Simulation summary

[r2SCAN meta-GGA] Sn₄Co(110) surface (#142), thickness t = 4.3 Å: calculated band gap = 0.00 eV
[DFT (PBEsol)] Ga₂NP (#160): calculated gap between filled and empty levels = 0.000 eV